Simulation summary

At the optB88-vdW//rev-vdW-DF2 level, Mo(NH)Br₄* dissociation to Mo(NH)Br₃* and Br* on the Mo/N termination of β-Mo₂N(001) (remark: this method puts whole depositions too far uphill; the program warned about an electronic state) shows a ΔEr (each adsorbed species calculated separately) of -0.89 eV.

According to LAK + Boltzmann transport with a constant mean free path, Nb₇P₄ [C2/m] (crystal structure from r²SCAN, cell edges b, c, a in order of increasing length) (remark: not checked against measurements) has a transverse orbital magnetoresistance ratio averaged over three axes for field times mean free path of 100 T nm of 5.8 %, a transverse orbital magnetoresistance ratio averaged over three axes for field times mean free path of 1000 T nm of 100 %, an orbital LMR at B × MFP = 100 T nm (mean of three axes) of 3.5 % and an orbital LMR at B × MFP = 1000 T nm (mean of three axes) of 47 %.

According to CCSD(T)//PBE0-D3(BJ), the gas-phase reaction Ta(OMe)5 + H2 → TaH(OMe)4 + MeOH (remark: not checked against measurements; the saddle lies below the separated products) has a HTS − ΣH(separated reactants) at 298 K, one step of 112.5 kJ mol⁻¹.

At the B2GP-PLYP-D3(BJ)//ωB97X-D3(BJ) level, the gas-phase dissociative ionization e⁻ + GaMe(OAc) → Ga(OAc)⁺ + CH3 + 2 e⁻ (remark: not checked against measurements) shows a thermochemical onset at 0 K of 9.93 eV.

At the rev-vdW-DF2 level, BO adsorbed on Si-terminated MnP-type RhSi(011) (axes b < a < c) shows a net QTAIM charge on the adsorbate of -0.55 e, a work-function difference between the surface with and without the adsorbate, one adsorbate per 1.58 nm² of 0.12 eV and a highest harmonic vibrational frequency of the adsorbate of 1276 cm^-1.

According to r²SCAN ΔSCF, the Ti_Hf-Oᵢ associate in monoclinic hafnium oxide [P2₁/c] (charge 0, on the O site with 3 Hf at 2.04 to 2.14 Å, atom: O with 1 O at 1.49 Å and 2 Hf at 2.16 to 2.17 Å, part of the defect) (remark: such values missed their lab check) has an O 1s XPS chemical shift vs. the mean of all oxygen sites in the defect-free crystal of 1.87 eV, an O 1s initial-state CLS vs. site-averaged O in the defect-free host of 1.91 eV and a core-hole screening component of the O 1s XPS chemical shift with respect to the mean over oxygen sites in the defect-free crystal of -0.04 eV.

At the HSE06 hybrid DFT level, Fe_In in bixbyite indium oxide [Ia3̄] (charge 0, spin 5/2, on the In site with 6 O at a mean 2.19 Å, about C2 symmetry, nucleus: Fe with 6 O at 2.02 to 2.16 Å, part of the defect and with the most spin) (remark: transition-metal guests' couplings missed their lab check; the orbital term is left out, and may be large) shows a ⁵⁷Fe hyperfine coupling constant A1 (principal values A1, A2, A3 in order of increasing magnitude) of -20.9 MHz, a principal component of the ⁵⁷Fe hyperfine tensor (second largest in magnitude) of -21.0 MHz, a largest-magnitude principal value of the ⁵⁷Fe hyperfine tensor of -21.1 MHz and a core-electron contribution to the iron-57 contact hyperfine constant of -30.1 MHz.

At the CCSD(T)//ωB97X-D3(BJ) level, electron-impact cracking of OsO₂Cl₂ gas to OsO₂Cl⁺ + Cl + 2e⁻ (remark: not checked against measurements; some of this molecule's thresholds have a large triples correction) shows a thermochemical onset at 0 K of 12.24 eV.

According to r²SCAN with HSE06 band edges, interstitial Ti in B-Ta2O5 [C2/c] (remark: a lower state may be missing; such peaks were too low in GaN) has a luminescence band maximum for radiative capture of a hole by the defect with charge +3 of 2.49 eV.

At the ωB97M-V//ωB97X-D3(BJ) level, gaseous InCl2(PH3) (name: dichloro(phosphine)indium) shows an In 5s contribution to the orbital occupied by the extra electron at the optimized anion geometry of 47 %, a Cl 3p contribution to the orbital occupied by the extra electron at the optimized anion geometry of 34 %, an In 5p contribution to the orbital occupied by the extra electron at the optimized anion geometry of 14 % and an rms radius of the added electron's orbital at the anion equilibrium geometry of 2.2 Å.

According to ωB97X-D3(BJ), gaseous GaCl2⁻ (singlet, anion of: gallium dichloride) has a Ga–Cl interatomic distance (central atom to ligand) of 2.362 Å and a θ_Cl-Ga-Cl of 98 °.

According to r2SCAN meta-GGA, Si_N in wurtzite gallium nitride [P6₃mc] (M_tot = 1 μ_B at q = +2, M_tot = 2 μ_B at q = +1, metastable state at q = +1) (remark: it has rearranged away from the named sites; one charge is never the lowest (negative U); the same atoms are lower as another defect) has a mass-weighted atomic displacement between the relaxed +2 and +1 charge states of 2.74 amu^½ Å and a largest shift in atomic position between the relaxed +2 and +1 charge states of 0.28 Å.

According to HISS + one-dimensional multiphonon theory with HSE06 coupling, the V_O-V_O associate in monoclinic gallium oxide (3-fold Ga-coordinated O site (mean distance 1.87 Å) and 3-fold Ga-coordinated O site (mean distance 1.87 Å), total magnetic moment 1 μB for q = +1 and 0 μB for q = 0, metastable configuration for q = +1) (remark: one charge is never the lowest (negative U); the host also self-traps holes; from an extrapolated curve; depends on where the coupling is taken; such values missed their lab check badly, and real capture can be far faster) has a direct nonradiative multiphonon hole capture cross section at T = 300 K, initial charge state 0 of 7.7e-19 cm².

According to r2SCAN meta-GGA, B on the Si site at the (114)[11̄0] symmetric tilt grain boundary in C11b WSi₂ (solute swapped for a Si atom 0.5 Å from the plane of the boundary, one per 0.82 nm² of boundary area) (remark: not checked against measurements) has an impurity segregation energy with respect to a substitutional lattice site in bulk WSi₂ (negative if bound) of -1.26 eV.

According to LC-ωPBE-D3(BJ)/SMD//B3LYP-D4, the reaction in water in which ethaneperoxoic acid oxidizes the germanium cluster model Ge(GeH₃)F₂-H at its Ge–H bond (one-step oxidation pathway at c_etchant = 1 M, model with 3 additional explicit H₂O) (remark: this method missed its lab check) has a G(reactant complex) − G(separated reactants) at 25 °C of 26.6 kJ mol⁻¹, a Gibbs energy of the transition state relative to the separated reactants (2 Ge-O bonds form, H-O forms, Ge-H breaks, O-O breaks and 2 H transfers, 25 °C) of 162.3 kJ/mol and a relative Gibbs energy of the post-reaction complex (25 °C, separated reactants as zero) of -370.0 kJ mol⁻¹.

At the r²SCAN+rVV10 level, TiCl4 adsorbed on a full inhibitor layer of butanethiol (bound by BuSH → C4H9S* + ½ H2; 5.7 per nm²), less one molecule per cell, on bare Ru(0001) surface (simulation cell cross-section 1.57 nm²) (remark: it binds more strongly between the inhibitors; the adsorbed precursor is ionized, so this holds only at about one per cell) shows a minimum Cl(molecule)–H(inhibitor) distance of 2.67 Å, a height of the precursor Ti atom above the topmost heavy atom of the undisturbed layer of 0.6 Å and a Bader charge of the adsorbate of -0.54 e.

According to CCSD(T)//ωB97X-D3(BJ), the gas-phase dissociative ionization e⁻ + dioxane → C4H7O2 (SMILES [CH]1COCCO1) + H⁺ + 2 e⁻ (parent molecule: 1,4-dioxane) has a thermochemical onset at 0 K of 17.72 eV.

At the LAK on r²SCAN geometries level, a Ga atom (bonded to 5 O at 1.84 to 2.25 Å) in amorphous In-Ga oxide (In:Ga = 1:5) (defect-free, quenched sample 2) (remark: such values missed their lab check; a learned potential made the glass) shows a ⁷¹Ga quadrupolar coupling constant C_Q of -19.3 MHz.

At the r²SCAN+rVV10 on rescaled rev-vdW-DF2 geometries level, In in place of one Pd atom 1.9 Å below the Pd(100) surface (remark: the same calculation in rev-vdW-DF2 missed its lab check on pure metals) shows a ΔE for host + InH₃(g) → host with In in place of one Pd + 3/2 H₂(g) + Pd(s) of -4.31 eV and a segregation energy relative to the equivalent site 3.9 Å below the surface (negative if this site is favored) of -0.12 eV.

At the r²SCAN+rVV10 level, the reaction La(NMe2)2* + F* + Ga(NMe2)3(g) → La(NMe2)3* + GaF(NMe2)2(g) at a top La atom (originally bonded to 9 F) on LaF3(0001) (1.33 nm² cell) (remark: not checked against measurements; a state may be metastable) shows a reaction energy ΔE for taking up the ligand of 1.44 eV.

At the DFT (PBEsol) level, Cᵢ in beta-silicon nitride [P6₃/m] (in the lowest-lying minimum on its diffusion path) (remark: not checked against measurements) shows a lowest of the three principal elastic dipole components, charge -2, Fermi level pinned to the VBM (positive = lattice dilation) of -4.8 eV, a middle eigenvalue of the elastic dipole tensor, charge state -2, EF at the valence band maximum (positive for lattice expansion) of 21.2 eV and a largest principal value of the elastic dipole tensor in charge state -2 with the Fermi level at the VBM (positive for lattice expansion) of 24.6 eV.

According to r2SCAN meta-GGA, slip by 1/2[1-10] on (111) in AlSb [F-43m] (in the shuffle set, with 10×10²⁰ free electrons per cm³) (remark: not checked against measurements) has a γus (normal relaxation only) of 715 mJ/m², a normalized displacement at the GSFE curve maximum, with atoms relaxed only normal to the fault plane of 0.5 and an ideal shear strength (atoms relaxed only normal to the slip plane) of 5.34 GPa.

According to PBE0-D3(BJ), the gas-phase reaction [InMe2(SH)]2 → 2 InMe2(SH) (remark: not checked against measurements) has a 298 K dissociation enthalpy of 141.2 kJ mol⁻¹ and a reaction entropy at 298 K and 1 bar of 208 J/(mol K).

At the r2SCAN meta-GGA level, H at the coincidence interface of Ru(0001) with Ti-terminated TiN(111) (one solute atom per 1.01 nm², matched at 16:13 surface cells, rotated by 13.9°, TiN strained by 0.3% and 0.3%) (remark: this method missed its lab check; an idealized interface, with no sites tried inside the TiN; the conductor would break within itself first) shows a change in ideal work of separation per segregant atom, Rice-Wang thermodynamic model, segregant on the TiN fracture surface (negative if embrittling) of -1.13 eV and a change in Griffith work of interfacial separation due to the solute, per unit area, solute on the TiN free surface after cleavage of -0.18 J/m².

At the r²SCAN+rVV10 level, tricarbonyl(trimethylenemethane)ruthenium adsorbed on m-ZrO₂(1̄11) hydroxylated with 4.5 bridging OH nm⁻² (simulation cell cross-section 1.33 nm²) (remark: not checked against measurements) shows a ΔE_ads for the molecularly adsorbed state (negative = stable) of -0.78 eV.

At the r2SCAN meta-GGA level, amorphous In-Al-Zn oxide (In:Al:Zn = 3:1:2) (remark: a learned potential made the glass; not checked against measurements) shows a share of linked metal-oxygen polyhedra that share a corner of 78 %, a share of linked metal-oxygen polyhedra that share an edge of 21 % and a share of linked metal-oxygen polyhedra that share a face of 1 %.

At the ωB97M-V//ωB97X-D3(BJ) level, gaseous RuO2F2 (name: difluorodioxoruthenium) shows a relative electronic energy of the triplet (singlet = 0) of 0.29 eV.

According to RPBE//rev-vdW-DF2, NiH [Fm-3m] (remark: not checked against measurements) has a ΔfH at T = 298 K, harmonic, referenced to Ni(s) + H₂(g) at p(H₂) = 1 bar of 0.022 eV per atom.

According to PBEsol ΔSCF on HSE06 geometries, an In atom (bonded to 4 O at 2.11 to 2.36 Å and 1 P at 2.61 Å; 0.1 Å into the amorphous HfO2 from the interface) in a stack of HfO2 on In-terminated InP(001) (remark: atoms' shifts narrowly missed their lab check; one small model of the interface; includes this model's interface dipole) has an In 3d core-electron binding energy shift (ΔCEBE), with the InP interior average set to zero of -0.15 eV, an initial-state shift ΔEB of the In 3d level relative to its mean in the interior of the InP of -0.63 eV and a screening contribution to the In 3d binding energy shift relative to the average in the InP interior of 0.48 eV.

According to DFT (PBEsol), polar orthorhombic (Pca21) ZrO2 with uncompensated vacancies on 3.12% of the O sites (stress-free, Zr32O62 cell, uniform polarization reversal through the tetragonal structure) (remark: the same calculation in r2SCAN+rVV10 missed its lab check; real films switch at far lower fields) has an Ec,int from the path's maximum slope, forward direction of 11.4 MV/cm and a backward-switching intrinsic Ec, from the steepest gradient of the energy–polarization path of 11.7 MV/cm.

At the ωB97M-V//ωB97X-D3(BJ) level, the gas-phase dissociative ionization e⁻ + NiOF → NiF + O⁺ + 2 e⁻ (remark: not checked against measurements) shows a thermochemical onset at 0 K of 17.45 eV.

According to HSE06-D3(BJ)//r²SCAN+rVV10, Mo(C6H6)2 adsorbed on a full inhibitor layer of aniline (bound by aniline + OH* → C6H6N* + H2O; 4.5 per nm²) on amorphous Al₂O₃ with 7.2×10¹⁴ OH/cm² (simulation cell cross-section 1.11 nm²) (remark: not checked against measurements; a structure isn't fully relaxed; one patch of a glass that a learned potential made; the slab has a lower form) has a ΔE_ads for the molecularly adsorbed state (negative = stable) of -0.62 eV.